Relaxed structures from a DFT study of the aqueous cleavage of the Si-N bond of Si(CH3)(NH2)2-NHSiH3 (a cluster model of SiCN) by H3PO4 with H3O⁺; 3 further explicit waters, its parts already together

They can include metastable forms and fragments. Learned potentials proposed many of the starting structures.

The reactants' complex (1 C, 23 H, 3 N, 8 O, 1 P and 2 Si atoms, charge +1, singlet), relaxed in B3LYP-D4 in a continuum of water:
38
pbc="F F F"
C -1.801 -3.061 0.855
Si -1.139 -1.398 0.492
N -0.772 -1.257 -1.289
N 0.545 -1.248 1.174
N -2.051 -0.059 0.927
Si -3.588 0.09 1.73
O -0.57 3.706 -1.803
P 0.102 2.435 -1.092
O -0.542 2.316 0.261
O 1.621 2.881 -0.982
O -0.017 1.226 -1.995
O 2.04 -0.135 -3.087
O 2.638 -1.171 -0.673
O 0.955 1.303 2.243
O 3.096 1.31 0.483
H -1.098 -3.828 0.492
H -2.772 -3.209 0.357
H -1.937 -3.195 1.939
H -0.477 -0.265 -1.56
H -1.604 -1.473 -1.855
H 1.317 -1.309 0.459
H 0.736 -1.981 1.871
H -1.604 0.848 0.685
H -4.562 0.801 0.865
H -3.444 0.855 2.993
H -4.082 -1.274 2.024
H -0.317 3.821 -2.735
H 0.686 -0.329 1.669
H -0.028 -1.889 -1.616
H 2.745 0.449 -3.405
H 1.328 0.469 -2.755
H 2.217 2.252 -0.451
H 2.467 -0.866 -1.605
H 3.295 -1.882 -0.731
H 0.364 1.787 1.607
H 0.708 1.588 3.135
H 2.504 1.293 1.267
H 3.04 0.4 0.109

The products' complex (1 C, 23 H, 3 N, 8 O, 1 P and 2 Si atoms, charge +1, singlet), relaxed in B3LYP-D4 in a continuum of water:
38
pbc="F F F"
C -0.125 -3.271 -0.001
Si 0.499 -1.584 -0.322
N 1.846 -1.694 -1.58
N 1.128 -0.813 1.059
N -1.058 0.585 2.505
Si -1.189 0.481 4.308
O -0.925 0.796 -3.107
P -0.917 0.869 -1.526
O -2.302 1.2 -1.073
O 0.217 1.731 -1.024
O -0.601 -0.653 -1.089
O -0.169 2.987 1.349
O -3.302 -0.177 1.006
O 1.397 0.452 -4.293
O 2.632 0.999 -1.927
H 0.665 -3.894 0.448
H -0.977 -3.231 0.695
H -0.457 -3.746 -0.937
H 2.285 -0.753 -1.735
H 2.602 -2.33 -1.294
H -0.306 -0.027 2.109
H 1.607 -1.397 1.746
H -1.947 0.303 2.014
H 0.123 0.884 4.85
H -1.517 -0.922 4.625
H -2.266 1.41 4.702
H -4.139 0.23 1.273
H 1.626 0.072 0.952
H 1.529 1.088 -5.013
H 1.515 -2.022 -2.498
H -0.832 3.683 1.218
H -0.032 2.588 0.451
H -0.817 1.549 2.159
H -3.007 0.329 0.203
H 2.021 0.724 -3.58
H -0.031 0.671 -3.56
H 3.404 1.471 -1.584
H 1.823 1.415 -1.527

An intermediate (1 C, 23 H, 3 N, 8 O, 1 P and 2 Si atoms, charge +1, singlet), relaxed in B3LYP-D4 in a continuum of water:
38
pbc="F F F"
C -1.678 -2.105 1.944
Si -0.774 -0.718 1.082
N 0.505 -0.538 2.6
N -1.891 -0.978 -0.545
N -1.174 0.953 1.197
Si -2.196 2.052 0.325
O 1.276 0.675 -1.375
P 1.679 -0.634 -0.773
O 2.028 -1.749 -1.805
O 0.552 -1.218 0.138
O 2.99 -0.561 0.077
O 2.775 1.287 1.873
O 0.174 -2.135 -3.541
O -0.865 0.313 -3.011
O 1.568 2.951 0.138
H -2.749 -2.108 1.693
H -1.257 -3.07 1.613
H -1.583 -2.057 3.039
H 1.263 0.147 2.447
H 0.966 -1.435 2.78
H -1.802 -1.958 -0.833
H -1.63 -0.429 -1.381
H -0.677 1.446 1.94
H -3.497 1.413 0.004
H -2.42 3.232 1.193
H -1.602 2.512 -0.956
H -1.135 1.039 -3.593
H -2.892 -0.829 -0.383
H 0.038 -0.276 3.473
H 3.569 1.623 2.316
H 2.408 2.033 1.327
H 2.987 0.156 0.803
H -0.279 -1.254 -3.523
H 1.312 -1.931 -2.519
H -0.079 0.631 -2.505
H 0.513 -2.239 -4.444
H 2.147 3.567 -0.335
H 1.433 2.194 -0.482

An intermediate (1 C, 23 H, 3 N, 8 O, 1 P and 2 Si atoms, charge +1, singlet), relaxed in B3LYP-D4 in a continuum of water:
38
pbc="F F F"
C 0.657 -0.91 2.383
Si 0.01 -0.705 0.662
N 1.585 -1.461 -0.171
N -0.95 -2.162 0.001
N -1.728 0.092 1.186
Si -1.632 1.807 1.776
O 1.486 2.263 -1.726
P 0.428 1.205 -1.741
O 0.221 0.674 -0.237
O 0.637 0.003 -2.624
O -0.958 1.92 -2.059
O 3.817 0.117 0.687
O -1.449 -1.659 -2.698
O 2.74 2.629 0.632
O -2.962 0.248 -1.484
H -0.095 -0.739 3.165
H 1.06 -1.929 2.501
H 1.492 -0.209 2.54
H 1.533 -1.401 -1.197
H 1.787 -2.436 0.076
H -0.435 -3.046 0.095
H -1.855 -2.314 0.463
H -2.204 -0.493 1.884
H -0.315 1.999 2.409
H -1.831 2.69 0.616
H -2.717 1.975 2.766
H -2.344 0.09 0.348
H -2.658 -0.519 -2.024
H -0.649 -1.083 -2.844
H 2.423 -0.906 0.115
H 3.474 1.046 0.72
H 4.03 -0.105 1.606
H 3.392 3.337 0.525
H -1.475 -2.312 -3.413
H -1.763 1.35 -1.894
H 2.278 2.563 -0.244
H -1.163 -2.066 -1.029
H -3.866 0.447 -1.771

An intermediate (1 C, 23 H, 3 N, 8 O, 1 P and 2 Si atoms, charge +1, singlet), relaxed in B3LYP-D4 in a continuum of water:
38
pbc="F F F"
C -0.887 2.586 -1.331
Si -0.906 0.992 -0.364
N -2.242 0.295 0.484
N -1.467 -0.014 -1.995
N -0.219 1.86 1.294
Si 0.432 0.865 2.653
O 2.628 0.838 -1.459
P 1.832 -0.333 -1.02
O 2.605 -1.204 0.023
O 1.447 -1.233 -2.248
O 0.492 0.041 -0.305
O 2.179 3.064 0.149
O 1.248 -2.792 1.504
O -0.16 -3.171 -1.661
O -1.333 -2.42 0.721
H -0.869 3.481 -0.694
H -1.764 2.649 -1.994
H 0.012 2.608 -1.97
H -2.52 0.671 1.39
H -3.08 0.048 -0.04
H -0.81 0.119 -2.77
H -2.382 0.295 -2.34
H -0.921 2.528 1.635
H -0.406 -0.337 2.809
H 0.373 1.697 3.875
H 1.826 0.527 2.32
H -1.533 -1.025 -1.847
H -2.037 -2.975 1.09
H 0.836 -2.024 -2.026
H 0.574 2.445 0.955
H 2.9 3.124 0.793
H 2.423 2.306 -0.432
H 2.051 -1.838 0.614
H 1.373 -2.582 2.442
H 0.312 -4.002 -1.494
H 0.286 -2.648 1.322
H -1.682 -1.491 0.728
H -0.613 -2.95 -0.81
